We ran r2SCAN on Y on Al's site in wurtzite AlN [P63mc] (neutral) and found that its separation between the yttrium atom and each of its 3 nearest nitrogen atoms is 2.15 Å, its k_stretch(Y–N) for the 3 nearest N atoms is 11.6 eV/Å², its 4th shortest Y–N interatomic distance is 2.20 Å and its Y–N stretching force constant for the 4th nearest N atom is 9.1 eV/Å².